DFT results

* Ge(100)-(2×1), with one OH and one H on each dimer, and every OH on the same side of the row, Xe atom (no bond to the surface) of reacted XeF2 (split into Xe (with no bond to the surface) and 2 × F (on Ge)), coverage 0.78 per nm²: HSE06 ΔSCF on r2SCAN+rVV10 geometries (remark: not checked against measurements; other products may be lower) Xe 3d5/2 BE shift from Xe with 2 bonded F neighbors in XeF2 vapor -4.74 eV